We ran r2SCAN on the (201) surface of Ca2VO4 (Pbam) and found that its valence band maximum below the vacuum level is 2.22 eV.
We ran r2SCAN+rVV10 on Tl6HgTcP8O16F16 (C2/m) and found that its bulk modulus B_0 is 21 GPa.
When LiScNiGe (111) (F-43m) (no spin) is calculated with r2SCAN+rVV10 (remark: may be polar), the γ_surf is 1.59 J/m^2.
When the (100) surface of MgCd2BeS4 (Pmn21) is calculated with r2SCAN, the γ_surf is 0.49 J/m^2.
We ran r2SCAN on Mn4GeP (201) (Pnma) and found that its γ_surf is 1.52 J/m^2.
We ran r2SCAN on InAlS3 (10-10) (P6_1) and found that its valence band maximum below the vacuum level is 6.44 eV.
We ran r2SCAN on orthorhombic tungsten monoboride (111) (remark: on (111), nearest to B and W) and found that its NH3 dissociation barrier starting from the gas-phase molecule at the r2SCAN level is 0.31 eV, its energy barrier for NH3 dissociation from the molecularly adsorbed state (r²SCAN) is 1.54 eV, its transition-state energy E_TS for dissociative adsorption of NH3 (r²SCAN) is 0.31 eV and its final-state energy for NH3 dissociation onto adjacent sites (r2SCAN) is -0.39 eV.
When Ca8In2O11 (C2/m) is calculated with r2SCAN, the bulk modulus B_0 is 124 GPa.
When Bi3Mn2SbSeS7 (P2_1/m) is calculated with r2SCAN+rVV10, the net magnetic moment μ is 0.00 μ_B/atom.
We ran HSE06 on PbTiO4 (I4_1md) and found that its E_form is -1.89 eV per atom.
When Nb7Pd4Pt12Au4 (001) (C2/m) is calculated with r2SCAN, the electron work function is 4.59 eV.
When FeTaW6Se16 (Amm2) is calculated with r2SCAN+rVV10, the bulk modulus B_0 is 48 GPa.